Simulation summary

r2SCAN+rVV10 predicts that the ligand transfer F* + BBr3 → Br* + BFBr2, which hands Br to a top Hf atom (originally bonded to 6 F) on HfF4 surface with (100) orientation (A = 1.52 nm² per surface cell) has a product-state length of the new Br-Hf bond of 2.45 Å.
r2SCAN+rVV10 gives the ligand transfer O* + BBr3 → O-BBr2* + Br*, which hands Br to a top Hf atom (originally bonded to 6 O) on uncovered monoclinic HfO2 (-111) (A = 1.31 nm² per surface cell) a product-state length of the new Br-Hf bond of 3.07 Å and a product-state length of the new B-O bond of 1.32 Å.